Simulation summary

r2SCAN run on Ti3ZnN (titanium zinc nitride) (Pm-3m, No. 221) finished: number of 3d electrons per titanium atom in filled states = 2.9, occupied Ti 3d band center relative to the Fermi level = -2.04 eV, number of 3d electrons per zinc atom in filled states = 9.9, occupied Zn 3d band center relative to the Fermi level = -7.21 eV, number of 2p electrons per nitrogen atom in filled states = 4.2, occupied N 2p band center relative to the Fermi level = -5.64 eV